transition-state theory on RPBE with PBEsol's prefactor gives an isolated Ru adatom on Ru(0001) with in-surface Si at a concentration of 1/4 ML (remark: not checked against measurements; the added element's arrangement is assumed; the prefactor is assumed, and may be tenfold off) an adatom-surface atom exchange rate per path at 25 °C of 3.5e-05 s⁻¹, an adatom-surface atom exchange rate per path at 100 °C of 0.092 s⁻¹, an adatom-surface atom exchange rate per path at 250 °C of 740 s⁻¹ and an adatom-surface atom exchange rate per path at 400 °C of 110000 s⁻¹. transition-state theory on rev-vdW-DF2//r2SCAN+rVV10 predicts that the reaction O-H* + Ru(EtCp)2 → O-Ru(EtCp)* + EtCpH (Ru(EtCp)2 = bis(ethylcyclopentadienyl)ruthenium) at a full inhibitor layer of aniline (bound by aniline + OH* → C6H6N* + H2O; 2.3 per nm²), less one molecule per cell, on hydroxylated monoclinic ZrO2(-111), with 4.5 bridging OH per nm² (1.33 nm² cell, gas at 10 Pa) (remark: not checked against measurements; an unconfirmed saddle; with estimated vibrations) has an Arrhenius Ea of the reaction from the adsorbed state at 250 °C of 2.22 eV, a lg(k/s⁻¹) for the reaction starting from the adsorbed state, 250 °C of -8.9, a log10(k_−1/s⁻¹) for the reverse step at 250 °C of 8.4 and a log10 of the reactive sticking coefficient at 250 °C of -18.2. harmonic transition-state theory on rev-vdW-DF2 gives the decomposition AlHCl2* → AlCl2* + H* over Al-terminated γ-TiAl(110) (remark: this method missed its lab check on barriers) a log10(k1/s⁻¹), forward step, T = 200 °C of 12.5, a log10(k1/s⁻¹), forward step, T = 300 °C of 12.6, a log10(k1/s⁻¹), forward step, T = 400 °C of 12.7, a log10 of the reverse rate constant in s⁻¹ at 300 °C, per site at unit coverages of 8.1 and a log10 of the fraction of gas-phase collisions with the surface that lead to reaction at 300 °C of 0.0. RPBE gives SiH3 adsorbed on bare NiSi(010), in the setting Pnma, whose b is the shortest axis (coverage 0.89 per nm², reacted: split into SiH2 (on Ni and Si) and H (on Si), 1 Si-H bond opened) (remark: not checked against measurements; the thin slab distorts; the surface is metastable, as it has a lower form; other products may be lower) an adsorption energy of the reacted state relative to the gas-phase molecule (negative if exothermic) of -2.56 eV.